| formula | space group | method | remark | result |
|---|---|---|---|---|
| ZnTeO4 | Pnc2 | DFT (r2SCAN) | signs depend on the cell's orientation | electronic contribution to the Pockels coefficient r51 -1.22 pm/V; electronic contribution to the Pockels coefficient r42 -1.19 pm/V; electronic contribution to the Pockels coefficient r13 -1.30 pm/V; electronic contribution to the Pockels coefficient r23 -1.20 pm/V; electronic contribution to the Pockels coefficient r33 0.05 pm/V |
| ZnBe3O4 | I-42m | DFT (r2SCAN) | signs depend on the cell's orientation | electronic contribution to the Pockels coefficient r41 -0.06 pm/V; electronic contribution to the Pockels coefficient r63 -0.06 pm/V |
| SrHgGeSe4 | Ama2 | r2SCAN and r2SCAN+rVV10 | signs depend on the cell's orientation | electronic contribution to the Pockels coefficient r33 -0.85 pm/V; electronic contribution to the Pockels coefficient r23 2.67 pm/V; electronic contribution to the Pockels coefficient r13 -1.95 pm/V; electronic contribution to the Pockels coefficient r42 2.13 pm/V; electronic contribution to the Pockels coefficient r51 -1.36 pm/V |
| ZnGa2Te3S | P1 | r2SCAN and r2SCAN+rVV10 | signs depend on the cell's orientation | electronic contribution to the Pockels coefficient r41 4.18 pm/V; electronic contribution to the Pockels coefficient r63 4.24 pm/V; electronic contribution to the Pockels coefficient r52 4.13 pm/V; electronic contribution to the Pockels coefficient r23 0.73 pm/V; electronic contribution to the Pockels coefficient r11 0.67 pm/V; electronic contribution to the Pockels coefficient r51 -0.39 pm/V |
| Ga4B6O15 | R3 | DFT (r2SCAN) | signs depend on the cell's orientation | electronic contribution to the Pockels coefficient r33 -0.56 pm/V; electronic contribution to the Pockels coefficient r13 0.58 pm/V; electronic contribution to the Pockels coefficient r51 0.54 pm/V; electronic contribution to the Pockels coefficient r22 -0.05 pm/V; electronic contribution to the Pockels coefficient r11 0.20 pm/V; electronic contribution to the Pockels coefficient r41 0.00 pm/V |
| Rb2Te2 | P-62m | r2SCAN and r2SCAN+rVV10 | signs depend on the cell's orientation | electronic contribution to the Pockels coefficient r11 -0.05 pm/V |
| AsSeS | P21 | r2SCAN and r2SCAN+rVV10 | signs depend on the cell's orientation | electronic contribution to the Pockels coefficient r22 0.20 pm/V; electronic contribution to the Pockels coefficient r12 -1.23 pm/V; electronic contribution to the Pockels coefficient r41 0.87 pm/V; electronic contribution to the Pockels coefficient r43 -0.45 pm/V; electronic contribution to the Pockels coefficient r61 -1.41 pm/V; electronic contribution to the Pockels coefficient r52 0.76 pm/V |
| Mg4P6N12Te | I-43m | DFT (r2SCAN) | signs depend on the cell's orientation | electronic contribution to the Pockels coefficient r41 -0.75 pm/V |
| Ag3TaSe3S | R3m | r2SCAN and r2SCAN+rVV10 | signs depend on the cell's orientation | electronic contribution to the Pockels coefficient r22 -0.64 pm/V; electronic contribution to the Pockels coefficient r33 0.65 pm/V; electronic contribution to the Pockels coefficient r13 -0.06 pm/V; electronic contribution to the Pockels coefficient r51 -0.06 pm/V |
| β-HgB4O7 | - | DFT (r2SCAN) | signs depend on the cell's orientation | electronic contribution to the Pockels coefficient r13 1.19 pm/V; electronic contribution to the Pockels coefficient r23 1.69 pm/V; electronic contribution to the Pockels coefficient r33 -1.26 pm/V; electronic contribution to the Pockels coefficient r42 1.71 pm/V; electronic contribution to the Pockels coefficient r51 1.18 pm/V |
| YInV2O8 | I-4m2 | DFT (r2SCAN) | signs depend on the cell's orientation | electronic contribution to the Pockels coefficient r13 0.03 pm/V; electronic contribution to the Pockels coefficient r51 0.03 pm/V |
| Sr2MgSbAs | Cmc21 | r2SCAN and r2SCAN+rVV10 | signs depend on the cell's orientation | electronic contribution to the Pockels coefficient r33 0.17 pm/V; electronic contribution to the Pockels coefficient r42 0.41 pm/V; electronic contribution to the Pockels coefficient r23 0.42 pm/V; electronic contribution to the Pockels coefficient r51 -0.19 pm/V; electronic contribution to the Pockels coefficient r13 -0.19 pm/V |